Computed values

According to MACE-MPA-0 (machine-learned potential), Ti₃Pt₃Ge₂Si (space group No. 44) (+0.8% (001) biaxial strain) has a total energy per atom referenced to zero strain of 1.378 meV atom⁻¹ and an average in-plane stress (tensile positive) of 1.553 GPa.